Calculated properties

Within r2SCAN, rhombohedral RbClF2 in R-3m (fixed KClF2 cell) is found to have a total (electronic + ionic) dielectric constant of 5.1. YBiO4 in C2/c was studied in PBEsol (remark: doubtful), where its total (electronic + ionic) dielectric constant equals 20.5. trigonal Ba2H3Br in P-3m1 was studied in SOGGA, where its total (electronic + ionic) dielectric constant equals 10.6. orthorhombic magnesium cadmium telluride (MgCd5Te6) in C222 was studied in r2SCAN, where its total (electronic + ionic) dielectric constant equals 10.0.